First-principles data

* monoclinic Co₄CrSiO₈ in C2, monoclinic: PBE+U volume 10 Å³ per atom
* trigonal VAsF in P3m1, trigonal: PBE+D2 (remark: doubtful: it includes the strain energy of another functional's geometry) formation energy per atom -1.1 eV per atom